Computed values

Crystal & Space group & Case & Theory & Remark & Integrated p spin density inside the atomic PAW sphere [electrons] \\
\hline
α-quartz SiO2 & P3221 & C on Si's site next to N on O's site, charge 0, spin 1/2, about C1 symmetry, nucleus: O with 1 C at 1.39 Å and 1 Si at 1.64 Å, 2.26 Å from the atom with the most spin & HSE & - & 0.044 \\
monoclinic HfO2 & - & O-Si pair (O_i–Si_Hf), charge +1, spin 1/2, about C1 symmetry, nucleus: O with 1 O at 1.32 Å and 2 Hf at 2.20 to 2.53 Å, 1.32 Å from the atom with the most spin & HSE & - & 0.277 \\
theta-Al2O3 & C2/m, no. 12 & missing Al atom (v_Al), charge +2, spin 3/2, on the Al site with 4 O at a mean 1.77 Å, about C1 symmetry, nucleus: O with 2 Al at 1.90 Å, with the most spin & HSE & a lower, rearranged state exists; the state is in doubt; the ground state is unsure & 0.717 \\
beta-Si3N4 & P6_3/m, no. 176 & N on the Si site (N_Si), charge -2, spin 1/2, about C1 symmetry, nucleus: N with 1 N at 1.42 Å and 2 Si at 1.75 to 1.78 Å, 1.42 Å from the atom with the most spin & HSE & - & 0.077 \\